Calculated properties

MoGeC2 in P3m1, #156, using the MoSiC2 cell parameters
functional: r²SCAN
density of states N(E) averaged over approximately EF ± 0.2 eV: 0.387 states/eV per atom

AlGeS2 in R-3m, on the lattice of AlSnS2
functional: GGA-PBEsol
remark: doubtful: the average over energy may be far from the value at the Fermi level itself, and can even change the other way
density of states N(E) averaged over approximately EF ± 0.2 eV: 0.368 states/eV per atom

Y2IrSi in Amm2, #38
functional: mBEEF
density of states N(E) averaged over approximately EF ± 0.2 eV: 0.634 states/eV per atom
mean magnitude of the group velocity on the Fermi surface: 3.279 10⁵ m/s

La2AgCu3 in Pmm2, #25
functional: SCAN+rVV10
density of states N(E) averaged over approximately EF ± 0.2 eV: 0.609 states/eV per atom

Ge3Si2C in P3m1, #156, -1% (10-10) biaxial strain
functional: LDA
density of states N(E) averaged over approximately EF ± 0.2 eV: 0.093 states/eV per atom
E(ε) − E(0): 2.476 meV per atom
average in-plane stress (tensile positive): -2.140 GPa

B2 VRu, +1.5% (110) biaxial strain
functional: r2SCAN+rVV10
density of states N(E) averaged over approximately EF ± 0.2 eV: 1.566 states/eV per atom
mean magnitude of the group velocity on the Fermi surface: 3.085 10⁵ m/s
E(ε) − E(0): 6.810 meV per atom
average in-plane stress (tensile positive): 5.620 GPa

Gd2In in P6_3/mmc, #194
functional: PBEsol+U
density of states N(E) averaged over approximately EF ± 0.2 eV: 0.948 states/eV per atom
spin polarisation near the Fermi level: 47.27 %
maximum spin magnetic moment on a single atom: 7.139 μ_B

WAlO4 in Cmmm, #65, -2% (001) biaxial strain
functional: r2SCAN+SOC
density of states N(E) averaged over approximately EF ± 0.2 eV: 0.154 states/eV per atom

LaNiAl4Ge2 in R-3m, #166, +1% (0001) biaxial strain
functional: v2-sregTM
density of states N(E) averaged over approximately EF ± 0.2 eV: 0.230 states/eV per atom

YMnSi in P4/nmm, #129, using the LaMnSi cell parameters
functional: LDA
density of states N(E) averaged over approximately EF ± 0.2 eV: 0.735 states/eV per atom
spin polarisation near the Fermi level: -53.90 %
maximum spin magnetic moment on a single atom: 1.993 μ_B

Rh3Si in P4/mmm, #123
functional: r2SCAN+SOC
density of states N(E) averaged over approximately EF ± 0.2 eV: 0.777 states/eV per atom
maximum spin magnetic moment on a single atom: 1.027 μ_B
maximum absolute local orbital moment: 0.088 μ_B

AlBNP in Pmm2
functional: HISS+SOC
density of states N(E) averaged over approximately EF ± 0.2 eV: 0.131 states/eV per atom

Cu3Pt in Pm-3m, #221
functional: LDA
density of states N(E) averaged over approximately EF ± 0.2 eV: 0.488 states/eV per atom
mean magnitude of the group velocity on the Fermi surface: 4.977 10⁵ m/s

LiAg2Al in Fm-3m, on the lattice of YAg2Al
functional: r2SCAN+SOC
density of states N(E) averaged over approximately EF ± 0.2 eV: 0.311 states/eV per atom
mean magnitude of the group velocity on the Fermi surface: 11.45 10⁵ m/s

CaPd2Sn in R-3m, +4.5% uniaxial strain along [1-100], other dimensions held
functional: HSE06
density of states N(E) averaged over approximately EF ± 0.2 eV: 0.435 states/eV per atom
mean magnitude of the group velocity on the Fermi surface: 8.061 10⁵ m/s
E(ε) − E(0): 18.45 meV per atom
σ (uniaxial, tension positive): 5.856 GPa

WAl2Cu in P4/mmm, on the lattice of WPt2Cu
functional: LDA
density of states N(E) averaged over approximately EF ± 0.2 eV: 0.516 states/eV per atom